First-principles data

formula  system  theory  nearest nonbonded approach of adsorbate F to surface Mo [Å]
octafluorocyclobutane adsorbed on a free monolayer of MoS2, with one top S in 16 missing  coverage 0.72 per nm², intact  r2SCAN+rVV10  3.83